First-principles data

crystal, system, functional, remark, "defect-induced ΔE_B(Ru 3d) (initial state, one atom 1.9 Å from the defect center, lower of 2 distinct values there) [eV]", "mean defect-induced chemical shift of the ruthenium 3d binding energy (initial state, 3 atoms, higher-valued of 2 environments at 1.9 Å from the defect centre) [eV]", defect-induced initial-state Ru 3d CLS of a single atom at 2.9 Å from the centre of the defect [eV], "defect-induced Ru 3d core-level binding energy shift (initial-state approximation, mean of 6 atoms at 3.1 Å from the defect centre) [eV]", "defect-induced Ru 3d core-level binding energy shift (initial-state approximation, mean of 3 atoms at 3.2 Å from the defect centre) [eV]", "defect-induced Ru 3d core-level binding energy shift (initial-state approximation, mean of 2 atoms at 4.0 Å from the defect centre) [eV]"
Ru(0001)/a-SiO2/Ru(0001) stack with 1.1 extra O atoms per nm², "interstitial O (3.5 Å into the electrode from the electrode's outer plane; nearest its centre are O at 0.0 Å, Ru at 1.9 Å and Ru at 1.9 Å) in a stack", PBEsol on r2SCAN geometries, atoms' shifts narrowly missed their lab check; one small model of the interface, 0.14, 0.25, 0.00, -0.05, -0.05, 0.07